crystal  symmetry  theory  result
NKN (KNaNb₂O₆)  R3, no. 146  r2SCAN+rVV10  max. thickness-shear k² 84.3 %
MoO2F2  Cc  r²SCAN  max. thickness-shear k² 35.1 %; largest thin-film transverse piezoelectric coefficient e31,f 0.51 C/m²; max. harvester FoM e31,f²/ε 3.8 GPa